With r2SCAN with HSE06's shift, we obtain for amorphous TaZrYScOx (Ta:Zr:Y:Sc = 36:28:20:16) (remark: a learned potential made the glass) a calculated optical band gap (Tauc) of 4.99 eV and a refractive index (633 nm) of 2.114.